## Na4SiSe4 (Pnma, #62)
r²SCAN+rVV10 shifted to the HSE06 gap results
n_a(589 nm): 2.17
refractive index along the b axis at 589 nm: 2.16
refractive index n in the crystallographic c direction at λ = 589 nm: 2.17

## Cs3In2Sb3 (Cmcm, #63)
r²SCAN+rVV10 results
mean net atomic charge of Cs from Bader analysis: 0.69 e
mean net atomic charge of In from Bader analysis: 0.36 e
mean net atomic charge of Sb from Bader analysis: -0.93 e